Calculated properties

tetragonal RbPN2 in I4/mcm, #140
functional: HSE06
remark: doubtful: it includes the strain energy of another functional's geometry
RbN3–RbP3 mixing energy (I4/mcm endmembers as reference): 205.4 meV/atom

Rb2P5N in Fmmm
functional: PBEsol
remark: doubtful: two programs disagree under PBEsol
RbN3–RbP3 mixing energy (I4/mcm endmembers as reference): 0.096 meV/atom

Rb2P3N3 in Fmmm
functional: BEEF-vdW
remark: doubtful: the cell and its end members may not have kept one structure
RbN3–RbP3 mixing energy (I4/mcm endmembers as reference): 121.4 meV/atom

Rb2PN5 in Fmmm
functional: HSE06
remark: doubtful: it includes the strain energy of another functional's geometry
RbN3–RbP3 mixing energy (I4/mcm endmembers as reference): 115.8 meV/atom